ordered La2Ge0.5Si0.5Se (space group No. 74) by r2SCAN+rVV10 => states at the Fermi level 0.15 per eV per atom
Cu8As2P (space group Immm) by DFT-r2SCAN => resistivity times mean free path along worst axis 21.0 ×10⁻¹⁶ Ω m²
Mo-Pd-Pt compound MoPd4Pt (space group No. 10) by DFT-r2SCAN => interband ε2 (3 eV) 14, interband ε2 (5 eV) 6.0
Fe-Rh-In compound Fe3Rh4In (space group No. 123) by DFT-r2SCAN => magnetisation 1.38 T, spin polarisation at Fermi level -63 %
TaV(PO4)3 (space group No. 161) by r2SCAN+U => hole mass (in the ab plane) 6.0 m_e, hole mass (along c) 4.7 m_e
Ti-Nb-Mo compound Ti2Nb6Mo (space group No. 2) by DFT-r2SCAN => reflectance (450 nm) 54 %, reflectance (550 nm) 55 %, reflectance (633 nm) 58 %, reflectance (650 nm) 60 %
Na3LiSn2O6 (space group C2/m) by DFT-r2SCAN => mean electron effective mass 0.38 electron masses
C3H9NO3S (space group No. 19) by r2SCAN+rVV10 => electron mass (along c) 1.4 m_e, electron mass (along a) 1.7 m_e, electron mass (along b) 6.6 m_e
C16H12F3NO2 (space group No. 2) by r2SCAN+rVV10 => electrons per atom (filled shells, N 2p) 1.8, band centre from the valence band top (filled shells, N 2p) -8.55 eV, electrons per atom (filled shells, F 2p) 5.1, band centre from the valence band top (filled shells, F 2p) -6.42 eV
BaCu3Se3 (space group Pm-3n) by DFT-r2SCAN => bulk modulus 66 GPa
La-Pt-In-Sn compound La2Pt4InSn (space group No. 164) by DFT-r2SCAN => reflectance (450 nm) 42 %, reflectance (550 nm) 39 %, reflectance (633 nm) 53 %, reflectance (650 nm) 56 %
Sb3As2 (space group R-3m) by r2SCAN+rVV10 => mean Bader charge (Sb) 0.25 e, mean Bader charge (As) -0.38 e
Ba-Mg-Zn compound Ba2Mg12Zn5 (space group No. 166) by DFT-r2SCAN => mean Bader charge (Ba) 1.00 e, mean Bader charge (Zn) -2.25 e
lanthanum tungsten oxide La5W2O12 (space group No. 12) by r2SCAN+U => elastic constant (C46) 6.2 GPa
lanthanum aluminum oxide La3Al2O7 (space group No. 139) by DFT-r2SCAN => interband ε2 (3 eV) 1.6, interband ε2 (5 eV) 0.76
Ba-Ca-La-Co compound BaCaLa2Co (space group No. 123) by DFT-r2SCAN => field gradient Vzz (Ba) 2.05 ×10²¹ V/m², field gradient's asymmetry (Ba) 0.00, quadrupole coupling size (Ba) 11.7 MHz, highest NQR line (Ba) 5.84 MHz, field gradient Vzz (Ca) -5.57 ×10²¹ V/m², field gradient's asymmetry (Ca) 0.00
scandium silicide Sc3Si (space group No. 62) by DFT-r2SCAN => volume 21.9 Å³ per atom
Y4CNS2 (space group No. 10) by DFT-r2SCAN => mean Bader basin volume (Y) 14.2 Å³, mean Bader basin volume (C) 20.3 Å³, mean Bader basin volume (N) 17.9 Å³, mean Bader basin volume (S) 25.8 Å³
BiMnSbO6 (space group No. 102) by r2SCAN+U => net magnetic moment 0.00 μB per atom
FePd9Bi2 (space group P4/mmm) by DFT-r2SCAN => electrons per atom (filled shells, Bi 6p) 3.0, band centre from the Fermi level (filled shells, Bi 6p) -4.69 eV
KBaAsS3 (space group No. 14) by r2SCAN+rVV10 => distance to the next valence band 0.00 eV
Pd6CuAg2 (space group C2/m) by DFT-r2SCAN => mean interband ε2 from 800 to 2500 nm 50
potassium scandium tungsten oxide KScW2O8 (space group No. 15) by r2SCAN shifted to the HSE06 gap => onset of direct absorption at 1 per μm 4.90 eV, calculated onset above band gap 0.21 eV, onset of direct absorption at 10 per μm 5.07 eV, direct absorption at 589 nm 0.00 per μm, efficiency of an ideal solar cell 0.5 μm thick by direct absorption 0.0 %
CaMn2AsN (space group No. 63) by DFT-r2SCAN => energy above hull 5 meV/atom, cohesive energy 4.11 eV/atom, density 4.98 g/cm³